First-principles data

Sn3Si7C2 in P3m1, at 6 GPa | DFT (PBEsol) | lattice parameter a 3.810 Å | c 18.61 Å | density ρ 4.094 g/cm³ | avg. NN distance r$_{NN}$ 2.211 Å | shortest Sn–neighbor distance in the first coordination shell 2.097 Å | maximum first-shell bond length around tin 2.526 Å